Simulation summary

We ran PBE-D3 on HF with trifluoroacetic acid, 230 °C, 1000 Pa (remark: the pressure is the additive's, beside 1,000 Pa of HF) and found that its helper's saddle-point energy on nitride is -0.64 eV, its additive's share of the nitride etching rate is 0.75, its additive-assisted transition-state energy on oxide is 0.03 eV and its log10 of the selectivity ratio in favor of nitride is 3.79.